DFT results

YScO3/Sr0.5Pb0.5Sn0.25Ti0.75O3 interface, pseudomorphic on SrTiO3(001) by a dielectric-dependent hybrid with spin–orbit coupling → valence-band edge of YScO3 above that of Sr0.5Pb0.5Sn0.25Ti0.75O3 -0.971 eV, theoretical band gap of YScO3 6.835 eV, theoretical band gap of Sr0.5Pb0.5Sn0.25Ti0.75O3 2.719 eV
Zn(0001)/ZrO2(210) (polar orthorhombic hafnia structure) stack by r2SCAN+rVV10 with HSE06 band edges → Schottky barrier height for electrons 1.60 eV
Mo(110)/PbWO4(001) (scheelite structure) stack by r2SCAN+rVV10 (remark: this method failed a lab check: a work of adhesion's change between two substrates) → ideal work of separation 1.50 J/m², metal–substrate work of adhesion Wa (not exceeding 2σ_metal) 1.50 J/m², θc 124 deg
crystalline Zr3Tl/amorphous HfO2 gate stack, with 2 interfacial O atoms per nm² by r2SCAN (remark: a learned potential made the glass; this method failed its lab check) → metal gate effective work function 3.582 eV
V3Ti/amorphous ZrO2 gate stack by r2SCAN (remark: a learned potential made the glass) → work function of the separated electrode 3.810 eV, unrelaxed interfacial separation energy per unit area 4.323 J/m²
I-4 ZnGa2Se4(100) on Pa-3 FeS2(100) by r2SCAN+rVV10 with HSE06 band edges → valence-band edge of ZnGa2Se4 above that of FeS2 -0.05 eV, conduction-band edge of ZnGa2Se4 above that of FeS2 0.14 eV
bilayer TiS2 by r2SCAN+rVV10 → interfacial normal stiffness 70.7 GPa/nm, interfacial shear stiffness 22.5 GPa/nm, interlayer gap between outermost atomic planes 2.950 Å
crystalline NiRu on amorphous HfO2 with 2 O/nm² between them by r2SCAN (remark: a learned potential made the glass; this method failed its lab check) → metal gate effective work function 5.018 eV
Ir(111) on InTaO4(−111) (wolframite structure) by r2SCAN+rVV10 (remark: this method failed a lab check: a work of adhesion's change between two substrates) → ideal work of separation 1.38 J/m², metal–substrate work of adhesion Wa (not exceeding 2σ_metal) 1.38 J/m², θc 122 deg
Fd-3m ZrMo2(100) on Pm-3m KNiF3(100) by r2SCAN+rVV10 with HSE06 band edges (remark: this method failed a lab check: a barrier's change between two metals on one substrate) → Schottky barrier height for electrons 2.17 eV, Schottky barrier height for holes 4.07 eV
P63/mmc C(0001) on R3c LiTaO3(11-20) by r2SCAN+rVV10 (remark: this method failed a lab check: work of separation) → ideal work of separation 0.29 J/m²
1L-GaS/Cu(100) by r2SCAN+rVV10 → unrelaxed separation energy per unit area 0.698 J/m², height of the monolayer above the substrate surface 2.29 Å, contact work function 4.648 eV, E_vac(with sheet) − E_vac(without sheet) -0.510 eV
tetragonal GeO2(110) on InP(110) by r2SCAN+rVV10 → ideal work of separation 0.69 J/m², shortest interatomic distance across the interface 1.70 Å, potential step due to the interface dipole 1.70 eV
Y4C5(100) on AgCl(110) by r2SCAN+rVV10 (remark: this method failed a lab check: work of separation) → ideal work of separation 2.18 J/m²
P42/mnm FeF2(101) on Pnma SnS(100) by r2SCAN+rVV10 with HSE06 band edges → valence-band edge of FeF2 above that of SnS -1.16 eV, conduction-band edge of FeF2 above that of SnS 1.32 eV
amorphous Ca2Y2O5 on GaN by r2SCAN (remark: a learned potential made the glass) → insulator density 3.921 g/cm^3, ion-clamped dielectric constant of the insulator 3.492
trigonal SiO2(10-10) on TiAl(101) by r2SCAN+rVV10 (remark: this method missed its lab check) → film material's bulk k-value (static, out-of-plane) 4.51, bulk high-frequency dielectric constant of the film material along the film normal 2.43
Im-3m V(110) on I-43d Bi4Ge3O12(110) by r2SCAN+rVV10 (remark: this method failed a lab check: work of separation) → ideal work of separation 3.94 J/m²
amorphous Al0.8Ta0.2O1.7 on Ge by dielectric-dependent PBE0 (remark: a learned potential made the glass; this method failed its lab check) → theoretical energy gap of the insulator 7.096 eV
GaAs(110) with an YRh2 overlayer by r2SCAN with HSE06 band edges (remark: this method failed its lab check) → Schottky barrier height for electrons 0.52 eV, Schottky barrier height for holes 0.71 eV
Zn(0001)/Nb2O5(100) (B-type pentoxide structure) stack by r2SCAN+rVV10 → interfacial spacing d 2.33 Å
RuAl(110) on ZrO2-ended BaZrO3(001) (cubic perovskite structure) by r2SCAN+rVV10 with HSE06 band edges → Schottky barrier height for electrons 1.75 eV
InP(001) with a Pd2B overlayer by r2SCAN with HSE06 band edges (remark: this method failed its lab check) → Schottky barrier height for electrons 0.42 eV, Schottky barrier height for holes 0.91 eV
4H-SiC(000-1) with a ZrNi overlayer by r2SCAN → interfacial energy σ 1.21 J/m²
1L-WS2/1L-WSi2N4 by HSE06 with r2SCAN's spin-orbit shift → theoretical band gap of WSi2N4 2.730 eV, theoretical band gap of WS2 2.044 eV
crystalline Ir3Re/amorphous Al2O3 gate stack, with 7 interfacial O atoms per nm² by r2SCAN (remark: a learned potential made the glass; this method failed its lab check) → metal gate effective work function 6.309 eV
1L-GeS/1L-MgPSe3 by HSE06 with r2SCAN's spin-orbit shift → theoretical band gap of MgPSe3 3.039 eV, theoretical band gap of GeS 2.380 eV
Sr in Al at 500 K by r2SCAN → free energy change per solute atom on segregation from the bulk to grain boundaries -1.738 eV, minimum segregation energy -2.549 eV, excess volume per solute atom 25.769 Å³
Xe(110) on TiO2(101) (I4_1/amd) by r2SCAN+rVV10 → ideal work of separation 0.15 J/m², shortest interatomic distance across the interface 3.43 Å, potential step due to the interface dipole -0.19 eV
YN(100)/Sr3SiO(100) heterointerface by r2SCAN+rVV10 with HSE06 band edges → valence-band edge of YN above that of Sr3SiO -1.38 eV, conduction-band edge of YN above that of Sr3SiO -1.00 eV
Pm-3m TmMg(110) on Fm-3m LaMg3(110) by r2SCAN+rVV10 → ideal work of separation 2.15 J/m², shortest interatomic distance across the interface 3.18 Å, work function of TmMg minus that of LaMg3 0.26 eV
ZnTe(110) with a Ti5Si3 overlayer by r2SCAN with HSE06 band edges (remark: this method failed a lab check: a barrier's change between two contacts on one III–V crystal; this method failed a lab check: a barrier's change between two nitrides or other such compounds on Si or Ge) → Schottky barrier height for electrons 0.80 eV, Schottky barrier height for holes 1.16 eV